{"formula": "Mo2NbGe2", "sg": "#127", "xc": "r²SCAN", "energy of formation [eV per atom]": -0.08}
{"formula": "Pt3Co2O8", "sg": "#212", "xc": "r²SCAN", "energy of formation [eV per atom]": -0.74}
{"formula": "V3GeC2", "sg": "#194", "xc": "r²SCAN", "energy of formation [eV per atom]": -0.54}
{"formula": "Sn2MgS4", "sg": "#227", "xc": "r²SCAN", "energy of formation [eV per atom]": -0.68}
{"formula": "Ga2Te", "sg": "#138", "xc": "r2SCANh", "energy of formation [eV per atom]": -0.30}
{"formula": "tristrontium tungstate", "sg": "#15", "xc": "r2SCAN+U", "energy of formation [eV per atom]": -2.98}
{"formula": "zinc pyrophosphate", "sg": "#2", "xc": "HSE", "energy of formation [eV per atom]": -2.11, "expt.": "Zn2P2O7 (C2/c): formation enthalpy = -600 kcal/mol (single crystal, 298.15 K)"}
{"formula": "Fe6As4O15", "sg": "#2", "xc": "r²SCAN", "energy of formation [eV per atom]": -1.47}